Calculated properties

We ran r²SCAN on Ru2GeSi (P21) and found that its mean distance from the Ru site to its 13 nearest neighbours is 2.738 Å.